{"formula": "La₂Ir₃RhSi₄", "sg": "#21", "xc": "r2SCAN+D3(BJ)", "density of states within about 0.4 eV of the Fermi level [states/eV per atom]": 0.382}
{"formula": "La₄SbAs₂Te", "sg": "#10", "case": "V(Sb)× center, 32 atoms per supercell", "xc": "HSE12", "density of states within about 0.4 eV of the Fermi level [states/eV per atom]": 0.321}